With r2SCAN, we obtain for intermetallic InAuCuBi (No. 156) a density of states within about 0.4 eV of the Fermi level of 0.353 states/eV per atom. Calculations on a Hᵢ⁰ center in intermetallic NbWMo₂ (No. 123) (32-atom supercell) with HISS yield a density of states within about 0.4 eV of the Fermi level of 0.355 states/eV per atom.